Calculated properties

Co in P63/mmc, randomly placed interstitial H atoms, 6.2 per 100 lattice sites, begun with parallel moments, atoms at rest, averaged over directions, two spin channels in parallel | LDA + Kubo-Greenwood on PBEsol geometries (remark: not checked against measurements; the extrapolation to zero broadening is over 20% unsure; may be somewhat high, as the method gives the perfect crystal a resistivity too; spin mixing could raise it; functionals differ widely on it) | ρ_res: 4.9 uOhm cm | concentration-normalised residual resistivity of the defects: 0.78 μΩ cm per % of sites
bare, unpassivated NiSi(010) (space group No. 62, Pnma setting, b shortest), Mo atom (bonded to 6 C, and to Ni of the surface) of intact adsorbed Mo(CO)6, coverage = 0.89/nm2 | RPBE ΔSCF on r2SCAN+rVV10 geometries (remark: not checked against measurements; the thin slab distorts; the surface is metastable, as it has a lower form; at best metastable, as a reacted form is lower; a bond of the surface opens; less sure for a transition metal in a compound) | vacuum-referenced Mo 3d5/2 binding-energy shift from Mo bonded to 6 C in gas-phase molybdenum hexacarbonyl (using the adsorbate-free surface's work function): -2.06 eV
elementary step CHCC* + * → CCC* + H* on Ru(10-15) | RPBE//rev-vdW-DF2 | activation energy (Ea) relative to the adsorbed reactant state: 1.33 eV
vacancy-compensated Bi-doped ZrO₂ (monoclinic, P21/c) with 6.25% Bi on cation sites and 1.56% vacancies on O sites, cell and ions relaxed to zero stress, single Zr₃₀Bi₂O₆₃ SQS cell | HSE06 (remark: not checked against measurements) | mean high-frequency relative permittivity: 4.60
hydroxylated monoclinic ZrO₂(-111) with 4.5 bridging OH nm⁻², reaction O-H* + HfCp(OMe)3 → O-Hf(C5H5)(OMe)2* + MeOH (HfCp(OMe)3 = (cyclopentadienyl)trimethoxohafnium), 1.33 nm² surface unit cell | ωB97M-V//r2SCAN+rVV10 (remark: not checked against measurements) | reaction energy from the separated reactants to the adsorbed products: -3.27 eV | overall reaction energy, separated reactants to separated products: -2.75 eV | product desorption energy: 0.52 eV
orthorhombic Hf₀.₅Zr₀.₅O₂ thin film between (111)-oriented TiN electrodes, with 5.6 additional oxygen atoms per square nanometer, O atom (bonded to 1 Hf at 2.03 Å and 3 Ti at 2.12 to 2.15 Å; 3.1 Å from the defect's centre; 1.2 Å outside the electrode's outer plane that the polarization points towards) at Al on Hf's site (3.1 Å into the orthorhombic Hf0.5Zr0.5O2 from the electrode's outer plane that the polarization points towards) in a stack | LAK ΔSCF on r2SCAN geometries (remark: atoms' shifts narrowly missed their lab check; one small model of the interface; the oxide has a head-to-head domain wall; the oxide's binding energies are probably too high) | O 1s XPS peak position in binding energy (EF = 0, calibrated to one measured peak): 531.45 eV
Ti(CH3CH(CH3)O)N adsorbed on N/Ti-terminated TiN(100) | rev-vdW-DF2 | smallest bond length between Ti of the adsorbate and N of the surface: 1.91 Å | minimum Ti(ads)-Ti(surf) bond distance: 2.75 Å | smallest bond length between O of the adsorbate and Ti of the surface: 2.20 Å | smallest bond length between N of the adsorbate and Ti of the surface: 1.82 Å | internal C-C bond length of the adsorbate: 1.52 Å | length of the Ti–O bond in the adsorbed state: 1.98 Å
V_N near the SiO₂/Si₃N₄ interface, 3-coordinated site (all Si) in amorphous Si₃N₄, 3.1 Å away from interface 1 | r2SCAN (remark: one site in one model; a nearby site is lower; a lower state of another sort isn't counted; not converged with the cell's size; the same calculation in HSE06 missed its lab check) | effective electron correlation energy, U_eff, of the defect in charge state -2: -1.22 eV | effective electron correlation energy, U_eff, of the defect in charge state -3: 1.30 eV
In₂O₃ (amorphous), In atom (neighbours O at 2.13, 2.24, 2.24, 2.24 and 2.36 Å; H at 1.78 Å; nearest metal In at 3.16 Å; 1.78 Å from the defect) at an O vacancy holding two H (charge 0; as two H on metals; the missing O was bonded to 4 In; nearest metals In at 1.8 Å, In at 2.4 Å, In at 2.5 Å, In at 3.1 Å and In at 3.7 Å) | r2SCAN (remark: such values missed their lab check, which had only other elements; a learned potential made the glass) | quadrupole coupling constant C_Q of ¹¹⁵In: -269 MHz | electric field gradient asymmetry parameter: 0.49
Cl⁺ fragment ion production via e⁻ + LaCl₃(C₂H₄) → LaCl₂(C₂H₄) + Cl⁺ + 2e⁻ in the gas phase | ωB97M-V//ωB97X-D3(BJ) (remark: not checked against measurements) | thermochemical threshold at 0 K: 17.81 eV
short-circuited Al(111)/Pca2_1-ZrO₂(001)/Al(111) heterostructure, single-domain slab with 8 cation planes, fcc aluminum strained to fit it, atomically abrupt interfaces, polarization measured from the cubic fluorite structure | RPBE on r2SCAN+rVV10 geometries (remark: the same calculation in HSE06 missed its lab check; the electrode is strained by up to 6.5%) | n-type Schottky barrier with polarisation pointing away from the interface: 1.22 eV | electron Schottky barrier height with polarization pointing toward the interface: 1.29 eV | hole barrier Φh at the interface with negative bound polarization charge: 2.70 eV | p-type Schottky barrier with polarisation pointing towards the interface: 2.62 eV
XeF₂ adsorbed on Si₀.₅Ge₀.₅(100) terminated by OH at every dimer Si and H at every dimer Ge, on alternating sides of the row, coverage 0.82 per nm², reacted: split into Xe (unbound), F (on Ge) and F (on Si), 2 Xe-F bonds opened | rev-vdW-DF2//r2SCAN+rVV10 (remark: not checked against measurements; one random arrangement of the alloy; other products may be lower) | energy change on reactive adsorption of the gas-phase molecule (negative if exothermic): -5.94 eV
low-density a-InGaZnO₄ (ρ = 5.24 g/cm³), Zn atom (neighbours O at 1.85, 1.90 and 2.06 Å; nearest metal Ga at 2.97 Å; 6.06 Å from the defect) at an O vacancy (charge +1; the missing O was bonded to 2 In and 1 Ga; nearest metals In at 2.4 Å, In at 2.5 Å, Ga at 3.1 Å, Ga at 3.1 Å and In at 3.5 Å) | r2SCAN (remark: not checked against measurements; a learned potential made the glass; the isotropic part lacks core polarization; this form is never the stable one in HSE06) | zinc-67 isotropic hyperfine constant: 80.6 MHz | smallest-magnitude ⁶⁷Zn A-tensor principal component: 71.7 MHz | ⁶⁷Zn hyperfine tensor eigenvalue of second-largest magnitude: 77.1 MHz | largest-magnitude principal value of the ⁶⁷Zn hyperfine tensor: 93.1 MHz
gaseous SiCl3(OMe), name: trichloro(methoxy)silane | ωB97X-D3(BJ) | zero-point energy: 1.333 eV
adsorbed CH₃CCC(CH₃)O on Al/Ni-terminated NiAl(110) | rev-vdW-DF2 (remark: this method missed its lab check) | adsorption energy ΔE_ads (exothermic negative): -2.66 eV | formation energy E_f with respect to gaseous CH₄, H₂O and H₂: 4.80 eV
Ta in place of one Si atom 4.5 Å below the Si-terminated hexagonal MoSi2(10-11) surface | rev-vdW-DF2 | Δz of Ta from the topmost clean-surface atoms (positive outward): -4.51 Å | off-site relaxation distance of tantalum: 0.08 Å | shortest Ta–Mo distance: 2.64 Å | shortest Ta–Si distance: 2.67 Å | Ta Bader charge: 0.84 e | maximum relaxation distance of any host atom: 0.14 Å